DFT results

When an H atom (neighbours Ga at 1.71 Å (which has 4 O), In at 2.03 Å (5 O), In at 2.40 Å (5 O); nearest O at 2.49 and 2.50 Å) at interstitial H (charge -1; as H on metal; nearest metals Ga at 1.7 Å, In at 2.0 Å, In at 2.4 Å, In at 3.2 Å and Ga at 3.4 Å) in amorphous InGaZnO4 of low density (4.75 g/cm³) is calculated with HSE06 on r²SCAN geometries (remark: such values missed their lab check, which had only other elements; a learned potential made the glass; usually not the lowest form at this charge), the ²H quadrupole coupling constant C_Q is 0.046 MHz and the quadrupole asymmetry parameter η is 0.66.